Cl-for-O substitution in amorphous In-Zn oxide with 1 In to every 3 Zn by DD-PBE0 (remark: a learned potential made the glass; not checked against measurements; some of the neutral vacancies are shallow in r2SCAN, and may ionise in a larger cell) => standard deviation over sites of the Fermi level, counted upwards from the conduction band minimum, at which the ion takes two electrons and parts into a neutral O vacancy and a distant ion (charge +1) 0.29 eV